Calculations on neutral Pt on the Al site in tetragonal Al$_{4}$Ni$_{2}$PtRu in P4/mmm (32-atom cell, from the pure elements) with BEEF-vdW (remark: doubtful: it includes the strain energy of another functional's geometry) yield a formation energy of 1.12 eV.

With r2SCAN meta-GGA, we obtain for the neutral Si self-interstitial in tetragonal RhRu$_{3}$Y$_{2}$Si$_{4}$ in P$\bar{4}$m2 (30-atom cell, from the pure elements) a formation energy of 2.77 eV.